orthorhombic Ge2IrNi (100) surface (Pmn21), 5.4 Å film by GGA-PBE -> mean distance to the nearest neighbour 2.405 Å, distance between the film's outermost nuclei 3.578 Å, shortest distance between two atoms 2.365 Å